First-principles data

DFT-LDA run on In2SbGaAlAs5 in Cm (remark: doubtful: the cell and its end members may not have kept one structure) finished: energy of mixing ΔE_mix (reference states: In3GaAlAs5 and Sb3GaAlAs5, both in space group Cm) = 70.86 meV per atom